Computed values

We ran r²SCAN shifted to the HSE06 gap on RbRuTeO6 (space group P312) and found that its ordinary refractive index at 589 nm is 2.27 and its real part of the refractive index for E ∥ c at 589 nm is 1.92.
We ran r²SCAN shifted to the HSE06 gap on rutile stannic oxide (space group P42/mnm) and found that its ordinary refractive index at 589 nm is 1.95 and its real part of the refractive index for E ∥ c at 589 nm is 2.02. Experimentally, it has a refractive index of 2.006 (cassiterite, at 585.1 nm, in the basal plane) and a refractive index of 2.097 (cassiterite, at 589 nm, along c).
When Na4GeSe4·14H2O (space group C2) is calculated with r²SCAN+rVV10 shifted to the HSE06 gap, the refractive index (589 nm, 30° from c) is 1.80, the refractive index for 589 nm light polarised at an angle of 13° to the a-axis is 1.82 and the refractive index along the b axis at 589 nm is 1.82.
We ran r²SCAN+rVV10 shifted to the HSE06 gap on C16H11BrCl2O2 (space group P-1) and found that its refractive index for 589 nm light polarised at an angle of 6° to the a-axis is 1.65, its refractive index (589 nm, 33° from c) is 2.05 and its refractive index n at 30° from [010] (λ = 589 nm) is 2.15.
We ran r²SCAN shifted to the HSE06 gap + SOC on SrBi2B4O10 (space group P-1) and found that its refractive index at 589 nm nearly normal to the ac plane is 1.92, its refractive index for 589 nm light polarised at an angle of 37° to the a-axis is 1.98 and its refractive index (589 nm, 18° from c) is 2.00.
When Sr2UAmO6 (space group P21/c) is calculated with r²SCAN+U shifted to the HSE06 gap, the refractive index (589 nm, 23° from c) is 2.03, the refractive index along the b axis at 589 nm is 2.05 and the refractive index for 589 nm light polarised at an angle of 12° to the a-axis is 2.05.
We ran r²SCAN+rVV10 shifted to the HSE06 gap on C4H2OS4 (space group P21/c) and found that its refractive index along the b axis at 589 nm is 1.86, its refractive index for 589 nm light polarised at an angle of 10° to the a-axis is 2.22 and its 589 nm index of refraction with vibration direction nearly normal to (001) is 2.35.
We ran r²SCAN shifted to the HSE06 gap on CaBiVO5 (space group P-1) and found that its refractive index for 589 nm light polarised at an angle of 48° to the a-axis is 2.12, its refractive index (589 nm, 22° from c) is 2.15 and its refractive index n at 42° from [010] (λ = 589 nm) is 2.20.
We ran r²SCAN shifted to the HSE06 gap on Ba2TaN3 (space group Cmce) and found that its real part of the refractive index for E ∥ a at 589 nm is 2.45, its refractive index along the b axis at 589 nm is 2.54 and its real part of the refractive index for E ∥ c at 589 nm is 2.55.
When Ba2ThMoO6 (space group I4/m) is calculated with r²SCAN+U shifted to the HSE06 gap, the ordinary refractive index at 589 nm is 2.25 and the real part of the refractive index for E ∥ c at 589 nm is 2.23.
When RbMgNpBr6 (space group P-31c) is calculated with r²SCAN+rVV10 shifted to the HSE06 gap, the ordinary refractive index at 589 nm is 1.74 and the real part of the refractive index for E ∥ c at 589 nm is 1.70.
When lanthanum sulfochloride (space group P21/c) is calculated with r²SCAN+rVV10 shifted to the HSE06 gap, the refractive index at 589 nm normal to the bc plane is 2.11, the real part of the refractive index for E ∥ c at 589 nm is 2.25 and the refractive index along the b axis at 589 nm is 2.25.
When C8F8 (space group I41/a) is calculated with r²SCAN+rVV10 shifted to the HSE06 gap, the ordinary refractive index at 589 nm is 1.59 and the real part of the refractive index for E ∥ c at 589 nm is 1.77.
When CaNpBr6 (space group C2/m) is calculated with r²SCAN+rVV10 shifted to the HSE06 gap, the refractive index along the b axis at 589 nm is 1.91, the refractive index at 589 nm nearly normal to the bc plane is 1.96 and the refractive index (589 nm, 8° from c) is 1.96.
We ran r²SCAN+rVV10 shifted to the HSE06 gap on RbCaVS4 (space group P21/m) and found that its 589 nm index of refraction with vibration direction nearly normal to (001) is 2.48, its refractive index for 589 nm light polarised at an angle of 5° to the a-axis is 2.61 and its refractive index along the b axis at 589 nm is 2.64.
When UI2Br4 (space group P-1) is calculated with r²SCAN shifted to the HSE06 gap + SOC, the refractive index n at 28° from [010] (λ = 589 nm) is 2.67, the refractive index n at 64° from [010] (λ = 589 nm) is 2.75 and the refractive index (589 nm, 24° from c) is 2.81.